Task: estimate the harmonic transition-state theory on RPBE//rev-vdW-DF2 result for the decomposition of chemisorbed or physisorbed HfHCl2 to surface-bound HfCl2 and H on Hf/N-terminated HfN(100).
Answer: log₁₀ of the forward rate constant kf (s⁻¹) at 200 °C 5.5, log₁₀ of the forward rate constant kf (s⁻¹) at 300 °C 6.9, log₁₀ of the forward rate constant kf (s⁻¹) at 400 °C 7.8 and 300 °C reverse rate constant per site at unit coverages, log10(k/s⁻¹) 8.6

Q: What does harmonic transition-state theory on optB88-vdW//rev-vdW-DF2 give for the reaction Al(CH3CH(CH2)CH3)2(Me-amd)* → Al(CH3CH(CH2)CH3)(Me-amd)* + CH3CH(CH2)CH3* on Al/Cu-terminated η2-CuAl(001) (axes b < c < a) (Me-amd: N,N'-dimethylacetamidinate) (remark: the same calculation in rev-vdW-DF2 missed its lab check on barriers)?
A: The log₁₀ of the forward rate constant kf (s⁻¹) at 200 °C is 8.6, the log₁₀ of the forward rate constant kf (s⁻¹) at 300 °C is 9.6, the log₁₀ of the forward rate constant kf (s⁻¹) at 400 °C is 10.3, the 300 °C reverse rate constant per site at unit coverages, log10(k/s⁻¹) is 0.3 and the log10 of the fraction of gas-phase collisions with the surface that lead to reaction at 300 °C is 0.0.

Q: What does harmonic transition-state theory on optB88-vdW//rev-vdW-DF2 give for the reaction HCHO* → CH2* + O* on Ir(111) precovered with 2.9 CH2CHCH2 per nm² (1.03 nm² cell) (remark: the same calculation in rev-vdW-DF2 missed its lab check on clean surfaces' barriers)?
A: The log₁₀ of the forward rate constant kf (s⁻¹) at 200 °C is 2.7, the log₁₀ of the forward rate constant kf (s⁻¹) at 300 °C is 4.5, the log₁₀ of the forward rate constant kf (s⁻¹) at 400 °C is 5.8 and the 300 °C reverse rate constant per site at unit coverages, log10(k/s⁻¹) is 1.9.

Q: What does harmonic transition-state theory on optB88-vdW//rev-vdW-DF2 give for the reaction Mo((CH3)3CN)2(HN(CH3)2)(NH)* → Mo((CH3)3CN)2(NH)* + HN(CH3)2* on Mo/N-terminated β-Mo2N(001) (remark: the same calculation in rev-vdW-DF2 missed its lab check on barriers)?
A: The log₁₀ of the forward rate constant kf (s⁻¹) at 200 °C is 9.0, the log₁₀ of the forward rate constant kf (s⁻¹) at 300 °C is 9.7 and the log₁₀ of the forward rate constant kf (s⁻¹) at 400 °C is 10.2.

Task: estimate the harmonic transition-state theory on optB88-vdW//rev-vdW-DF2 result for the reaction MoCp2* → Mo(cyclo[CCHCHCHCH])(Cp)* + H* on Mo/Si-terminated tetragonal MoSi2(110) (remark: the same calculation in rev-vdW-DF2 missed its lab check on barriers).
Answer: log₁₀ of the forward rate constant kf (s⁻¹) at 200 °C 9.7, log₁₀ of the forward rate constant kf (s⁻¹) at 300 °C 10.3 and log₁₀ of the forward rate constant kf (s⁻¹) at 400 °C 10.7

Task: estimate the harmonic transition-state theory on optB88-vdW//rev-vdW-DF2 result for the reaction SiH2I2* → SiH2I* + I* on Co/Si-terminated CoSi(100) precovered with 1.9 (Cp) per nm² (1.56 nm² cell) (remark: the same calculation in rev-vdW-DF2 missed its lab check on clean surfaces' barriers; it may split as it lands; the barrier may be too high, as the path starts above the reactants' lowest state).
Answer: log₁₀ of the forward rate constant kf (s⁻¹) at 200 °C 5.8, log₁₀ of the forward rate constant kf (s⁻¹) at 300 °C 7.0 and log₁₀ of the forward rate constant kf (s⁻¹) at 400 °C 7.8

Task: estimate the harmonic transition-state theory on r2SCAN+rVV10//rev-vdW-DF2 result for the splitting of surface-bound Al(N(CH3)2)Cl into adsorbed Al(N(CH3)2) and one chlorine adatom on a NiAl(100) slab terminated by aluminum (remark: the same calculation in rev-vdW-DF2 missed its lab check on barriers).
Answer: log₁₀ of the forward rate constant kf (s⁻¹) at 200 °C 5.9, log₁₀ of the forward rate constant kf (s⁻¹) at 300 °C 7.0, log₁₀ of the forward rate constant kf (s⁻¹) at 400 °C 7.8 and 300 °C reverse rate constant per site at unit coverages, log10(k/s⁻¹) 6.7

Task: estimate the harmonic transition-state theory on RPBE//rev-vdW-DF2 result for the reaction SiHCl3* → SiCl3* + H* on Si-terminated CoSi2(111) precovered with 2.7 Me-amd per nm² (1.49 nm² cell, Me-amd: N,N'-dimethylacetamidinate) (remark: the layer has a lower arrangement that the search missed; the barrier may be too low, as DFT didn't follow the whole path; may be too fast, as any rise to the separated fragments isn't counted; the reactant is unbound in this method, so this means little).
Answer: log₁₀ of the forward rate constant kf (s⁻¹) at 200 °C 3.4, log₁₀ of the forward rate constant kf (s⁻¹) at 300 °C 5.1 and log₁₀ of the forward rate constant kf (s⁻¹) at 400 °C 6.3

Task: estimate the harmonic transition-state theory on rev-vdW-DF2 result for the reaction SiH3N(CH3)2* → N(CH3)2* + SiH3* on Ni/Si-terminated NiSi(111) precovered with 3.5 N(CH3)2 per nm² (1.16 nm² cell) (remark: this method missed its lab check on clean surfaces' barriers; an adsorbed state may be short-lived; the barrier may be far too high, as the path may not begin at the reactant's lowest pose; the layer rearranges into a higher form than its reference, and a lower one may exist; getting through the layer probably has a higher barrier; may be too fast, as any rise to the separated fragments isn't counted).
Answer: log₁₀ of the forward rate constant kf (s⁻¹) at 200 °C 2.1, log₁₀ of the forward rate constant kf (s⁻¹) at 300 °C 3.4 and log₁₀ of the forward rate constant kf (s⁻¹) at 400 °C 4.4

Q: What does harmonic transition-state theory on RPBE//rev-vdW-DF2 give for the reaction Rh(C2H4)2(Cp)* → Rh(C2H4)2* + (Cp)* on Rh(211) precovered with 7.3 CO per nm² (1.78 nm² cell) (remark: an adsorbate's ring lies on the surface, and has nearly left its metal; an adsorbed state may be short-lived; only an estimate, as no saddle converged; may be too fast, as any rise to the separated fragments isn't counted; the reactant is unbound in this method, so this means little)?
A: The log₁₀ of the forward rate constant kf (s⁻¹) at 200 °C is 12.9, the log₁₀ of the forward rate constant kf (s⁻¹) at 300 °C is 12.9 and the log₁₀ of the forward rate constant kf (s⁻¹) at 400 °C is 13.0.

Task: estimate the harmonic transition-state theory on rev-vdW-DF2 result for the reaction CH3CH2I* → CH3CHI* + H* on Mo(110) precovered with 1.8 CH2CHCHCH2 per nm² (1.12 nm² cell) (remark: this method missed its lab check on clean surfaces' barriers; the layer has a lower arrangement that the search missed; only an estimate, as no saddle converged; may be too fast, as any rise to the separated fragments isn't counted; a reactant or product has no intact minimum; further bonds break past the saddle).
Answer: log₁₀ of the forward rate constant kf (s⁻¹) at 200 °C 12.0, log₁₀ of the forward rate constant kf (s⁻¹) at 300 °C 12.1 and log₁₀ of the forward rate constant kf (s⁻¹) at 400 °C 12.2

Task: estimate the harmonic transition-state theory on optB88-vdW//rev-vdW-DF2 result for Ti(CH3)Cl3* dissociation to Ti(CH3)Cl2* + Cl* over I-precovered (5.9 nm⁻²), Si-terminated C54-TiSi2(111) (1.36 nm² cell) (remark: the same calculation in rev-vdW-DF2 missed its lab check on clean surfaces' barriers; an adsorbed state may be short-lived; the layer has a lower arrangement that the search missed; may be too fast, as any rise to the separated fragments isn't counted).
Answer: log₁₀ of the forward rate constant kf (s⁻¹) at 200 °C 7.5, log₁₀ of the forward rate constant kf (s⁻¹) at 300 °C 8.2 and log₁₀ of the forward rate constant kf (s⁻¹) at 400 °C 8.7

Task: estimate the harmonic transition-state theory on r2SCAN+rVV10//rev-vdW-DF2 result for the reaction TaHCp2(NH)* → TaCp2(NH)* + H* on N-terminated ε-TaN(10-11) (remark: the same calculation in rev-vdW-DF2 missed its lab check on barriers).
Answer: log₁₀ of the forward rate constant kf (s⁻¹) at 200 °C 12.0, log₁₀ of the forward rate constant kf (s⁻¹) at 300 °C 12.2, log₁₀ of the forward rate constant kf (s⁻¹) at 400 °C 12.4 and 300 °C reverse rate constant per site at unit coverages, log10(k/s⁻¹) 7.5

Q: What does harmonic transition-state theory on optB88-vdW//rev-vdW-DF2 give for the reaction Zr(CH3O)(MeCp)2(CH3)* + H* → Zr(CH3O)(MeCp)2* + CH4* on Al-terminated D023-ZrAl3(110) (remark: the same calculation in rev-vdW-DF2 missed its lab check on barriers)?
A: The log10(kf/s⁻¹) at 200 °C, per site at unit coverages is 3.8, the log10(kf/s⁻¹) at 300 °C, per site at unit coverages is 5.2, the log10(kf/s⁻¹) at 400 °C, per site at unit coverages is 6.2 and the 300 °C reverse rate constant per site at unit coverages, log10(k/s⁻¹) is -4.6.

Q: What does harmonic transition-state theory on r2SCAN+rVV10//rev-vdW-DF2 give for the reaction HF* + O* → OH* + F* on Al/Cu-terminated θ-CuAl2(101) (remark: the same calculation in rev-vdW-DF2 missed its lab check on barriers)?
A: The log10(kf/s⁻¹) at 200 °C, per site at unit coverages is 12.8, the log10(kf/s⁻¹) at 300 °C, per site at unit coverages is 12.5, the log10(kf/s⁻¹) at 400 °C, per site at unit coverages is 12.4 and the 300 °C reverse rate constant per site at unit coverages, log10(k/s⁻¹) is 3.7.

Task: estimate the harmonic transition-state theory on RPBE//rev-vdW-DF2 result for the reaction Ru(EtCp)* → Ru* + (EtCp)* on Ru(10-15) (remark: an adsorbate's ring lies on the surface, and has nearly left its metal).
Answer: log₁₀ of the forward rate constant kf (s⁻¹) at 200 °C -0.2, log₁₀ of the forward rate constant kf (s⁻¹) at 300 °C 2.1 and log₁₀ of the forward rate constant kf (s⁻¹) at 400 °C 3.7

Task: estimate the harmonic transition-state theory on rev-vdW-DF2 result for the breakdown of adsorbed Al(N(CH3)2)2Cl into surface-bound Al(N(CH3)2)Cl and N(CH3)2 fragments on the aluminum-terminated (10-11) face of Ni2Al3 (remark: this method missed its lab check on barriers).
Answer: log₁₀ of the forward rate constant kf (s⁻¹) at 200 °C 4.1, log₁₀ of the forward rate constant kf (s⁻¹) at 300 °C 5.7, log₁₀ of the forward rate constant kf (s⁻¹) at 400 °C 6.9, 300 °C reverse rate constant per site at unit coverages, log10(k/s⁻¹) 6.6 and log10 of the fraction of gas-phase collisions with the surface that lead to reaction at 300 °C 0.0

Task: estimate the harmonic transition-state theory on optB88-vdW//rev-vdW-DF2 result for the reaction CO* → C* + O* on Si-terminated tetragonal WSi2(112) precovered with 14.5 Si per nm² (1.24 nm² cell) (remark: the same calculation in rev-vdW-DF2 missed its lab check on clean surfaces' barriers; the surface itself rearranges; the search may have missed a lower arrangement of the layer).
Answer: log₁₀ of the forward rate constant kf (s⁻¹) at 200 °C 10.5, log₁₀ of the forward rate constant kf (s⁻¹) at 300 °C 11.0, log₁₀ of the forward rate constant kf (s⁻¹) at 400 °C 11.3 and log10 of the fraction of gas-phase collisions with the surface that lead to reaction at 300 °C 0.0

Task: estimate the harmonic transition-state theory on RPBE//rev-vdW-DF2 result for the reaction HI* → H* + I* on Ru/Si-terminated CsCl-type RuSi(110) precovered with 5.1 I per nm² (0.97 nm² cell) (remark: the reactant is unbound in this method, so this means little).
Answer: log₁₀ of the forward rate constant kf (s⁻¹) at 200 °C 10.6, log₁₀ of the forward rate constant kf (s⁻¹) at 300 °C 11.1 and log₁₀ of the forward rate constant kf (s⁻¹) at 400 °C 11.4

Task: estimate the harmonic transition-state theory on optB88-vdW//rev-vdW-DF2 result for the reaction SiH3CH3* → CH3* + SiH3* on Si-terminated IrSi(011) (axes b < a < c) precovered with 7.6 Si per nm² (1.57 nm² cell) (remark: the same calculation in rev-vdW-DF2 missed its lab check on clean surfaces' barriers; the surface itself rearranges).
Answer: log₁₀ of the forward rate constant kf (s⁻¹) at 200 °C -5.7, log₁₀ of the forward rate constant kf (s⁻¹) at 300 °C -2.8, log₁₀ of the forward rate constant kf (s⁻¹) at 400 °C -0.8, 300 °C reverse rate constant per site at unit coverages, log10(k/s⁻¹) -9.0 and log10 of the fraction of gas-phase collisions with the surface that lead to reaction at 300 °C -13.9

Task: estimate the harmonic transition-state theory on r2SCAN+rVV10//rev-vdW-DF2 result for the reaction CH2CH(CH2)O* → CH2CHCH2* + O* on Pt(111) (remark: the same calculation in rev-vdW-DF2 missed its lab check on barriers).
Answer: log₁₀ of the forward rate constant kf (s⁻¹) at 200 °C 2.1, log₁₀ of the forward rate constant kf (s⁻¹) at 300 °C 4.1, log₁₀ of the forward rate constant kf (s⁻¹) at 400 °C 5.5 and 300 °C reverse rate constant per site at unit coverages, log10(k/s⁻¹) 0.0

Q: What does harmonic transition-state theory on r2SCAN+rVV10//rev-vdW-DF2 give for the reaction Pt(CH3)3(Cp)* → Pt(cyclo[CCHCHCHCH])(CH3)3* + H* on Si-terminated PtSi(011) (axes b < a < c) precovered with 5.7 I per nm² (1.58 nm² cell) (remark: the same calculation in rev-vdW-DF2 missed its lab check on clean surfaces' barriers; the surface itself rearranges; the layer rearranges into a higher form than its reference, and a lower one may exist; may be too fast, as any rise to the separated fragments isn't counted)?
A: The log₁₀ of the forward rate constant kf (s⁻¹) at 200 °C is -8.0, the log₁₀ of the forward rate constant kf (s⁻¹) at 300 °C is -4.6 and the log₁₀ of the forward rate constant kf (s⁻¹) at 400 °C is -2.2.

Task: estimate the harmonic transition-state theory on rev-vdW-DF2 result for the reaction cyclo[CH(SiCl2)CHCHCHCH]* → (Cp)* + SiCl2* on Si/Ti-terminated Ti5Si3(0001) (remark: this method missed its lab check on barriers; the program warned about an electronic state; the saddle has no imaginary mode on a rigid slab; the barrier may be too low, as DFT didn't follow the whole path).
Answer: log₁₀ of the forward rate constant kf (s⁻¹) at 200 °C 11.4, log₁₀ of the forward rate constant kf (s⁻¹) at 300 °C 11.6, log₁₀ of the forward rate constant kf (s⁻¹) at 400 °C 11.8 and 300 °C reverse rate constant per site at unit coverages, log10(k/s⁻¹) 1.4

Task: estimate the harmonic transition-state theory on optB88-vdW//rev-vdW-DF2 result for the reaction Ru(dmbd)(CO)3* → Ru(CH3C(CH)C(CH2)CH3)(CO)3* + H* on Al/Ru-terminated RuAl(110) (dmbd: 2,3-dimethylbutadiene) (remark: the same calculation in rev-vdW-DF2 missed its lab check on barriers).
Answer: log₁₀ of the forward rate constant kf (s⁻¹) at 200 °C 11.0, log₁₀ of the forward rate constant kf (s⁻¹) at 300 °C 11.5, log₁₀ of the forward rate constant kf (s⁻¹) at 400 °C 11.8, 300 °C reverse rate constant per site at unit coverages, log10(k/s⁻¹) 1.6 and log10 of the fraction of gas-phase collisions with the surface that lead to reaction at 300 °C 0.0

Q: What does harmonic transition-state theory on optB88-vdW//rev-vdW-DF2 give for the SiH3–H bond-breaking step SiH4* → SiH3* + H* on Si-terminated Mo3Si(110) with 3.0 CO nm⁻² preadsorbed (1.35 nm² cell) (remark: the same calculation in rev-vdW-DF2 missed its lab check on clean surfaces' barriers)?
A: The log₁₀ of the forward rate constant kf (s⁻¹) at 200 °C is 11.1, the log₁₀ of the forward rate constant kf (s⁻¹) at 300 °C is 11.5, the log₁₀ of the forward rate constant kf (s⁻¹) at 400 °C is 11.9, the 300 °C reverse rate constant per site at unit coverages, log10(k/s⁻¹) is 13.1 and the log10 of the unblocked reaction probability per gas-surface encounter at 300 °C (no blocking by the layer) is 0.0.

Q: What does harmonic transition-state theory on RPBE//rev-vdW-DF2 give for the reaction HF* → F* + H* on Si-terminated MnP-type RhSi(011) (axes b < a < c) precovered with 10.1 F per nm² (1.58 nm² cell) (remark: the surface itself rearranges; the layer rearranges into a lower form than its reference; the layer has a lower arrangement that the search missed; counts from the reactant's rearranged layer; the top may be too high, as its layer is in a higher form than the reactant's; may include a further rebuilding of the surface)?
A: The log₁₀ of the forward rate constant kf (s⁻¹) at 200 °C is 8.6, the log₁₀ of the forward rate constant kf (s⁻¹) at 300 °C is 9.3 and the log₁₀ of the forward rate constant kf (s⁻¹) at 400 °C is 9.8.